Ga6Se5S in Cm, monoclinic was studied in SevenNet-l3i5+D3(BJ) (machine-learned potential), where its isotropic shear modulus μ (Hill approximation) equals 15.15 GPa, its Hill-averaged Young's modulus equals 39.50 GPa and its Hill-averaged Poisson ratio equals 0.304.
Within DFT-r2SCAN, the (11-20) surface of CaZnSbH in R-3m (10.8 Å film) is found to have an electron affinity χ of 3.20 eV.